formula, symmetry, theory, surface energy σ [J m⁻²]
SrAu₄Zn₆ (21-31), P-6m2, r2SCAN meta-GGA, 0.95